Simulation summary

compound  symmetry  case  method  remark  formation energy [eV]
ZrLa6O12  R-3  neutral O-site vacancy (next to 1 Zr), 38-atom cell, from the pure elements  LDA  doubtful: it includes the strain energy of another functional's geometry  0.1